Computed values

With transition-state theory on HSE06-D3(BJ)//r2SCAN+rVV10, we obtain for Mo(CO)6 adsorbed on a full inhibitor layer of butyltrihydroxysilane (bound by Si(nBu)(OH)3 + H* → SiC4H11O2* + H2O; 2.8 per nm²), less one molecule per cell, on amorphous SiO$_2$ with 4.1 OH per 100 Å² of surface (1.45 nm² periodic slab model) (remark: not checked against measurements; one patch of a glass that a learned potential made; the slab has a lower form; with estimated vibrations) an Arrhenius E$_a$ for molecular desorption at 250 °C of 0.73 eV, a 150 °C rate constant for desorption as the intact molecule, as log10(k/s⁻¹) of 7.7, a 250 °C rate constant for desorption as the intact molecule, as log10(k/s⁻¹) of 9.4 and a 350 °C rate constant for desorption as the intact molecule, as log10(k/s⁻¹) of 10.5. With transition-state theory on ωB97M-V//r2SCAN+rVV10, we obtain for methanesulfonic acid adsorbed on amorphous Si3N4 with 4.3 NH2 and 4.3 NH per nm² (1.16 nm² cell) (remark: not checked against measurements; one patch of a glass that a learned potential made; the slab has a lower form) an Arrhenius E$_a$ for molecular desorption at 250 °C of 0.99 eV, a 150 °C rate constant for desorption as the intact molecule, as log10(k/s⁻¹) of 5.7, a 250 °C rate constant for desorption as the intact molecule, as log10(k/s⁻¹) of 8.0, a 350 °C rate constant for desorption as the intact molecule, as log10(k/s⁻¹) of 9.5 and a 450 °C rate constant for desorption as the intact molecule, as log10(k/s⁻¹) of 10.6.